Formula	Space group	Method	Mass per unit volume [g/cm³]	Energy relative to the most stable decomposition products [meV/atom]	Atomisation energy per atom [eV/atom]
lithium ruthenium fluoride LiRuF₆	R-3, rhombohedral	DFT-r2SCAN	3.74	-103	3.98